DFT results

Compound, Symmetry, Case, Method, Remark, Result
HfZr3NbN5, R3m, "neutral boron at an interstitial site (B_i), 30-atom cell", hybrid DFT (HSE06), -, density of states within about 0.4 eV of the Fermi energy 0.250 states/eV per atom
MgLaGa2Al (100), I-4m2, 8.6 Å film, MACE-MPA-0 (machine-learned potential), -, γ_surf 0.96 J m⁻²
chalcopyrite zinc tin arsenide, -, "nickel incorporated on the zinc sublattice (Ni_Zn), 1 in 8", DFT (PBEsol), -, substitutional energy 0.66 eV
Ti2NbTaCo4Si4, Pmm2, -, DFT (r2SCAN), doubtful: it includes the strain energy of another functional's geometry, enthalpy of mixing ΔH_mix from the Pmm2 end members Ti3TaCo4Si4 and Nb3TaCo4Si4 -3.990 meV/atom